Calculated properties

rhombohedral Ba2AuO2F (space group R-3m)
functional: DFT-HSE06
density: 6.362 g/cm³
mean distance to the nearest neighbour: 2.343 Å
lattice constant a: 4.234 Å
lattice constant c: 26.36 Å
mean distance from the Au site to its 2 nearest neighbours: 1.999 Å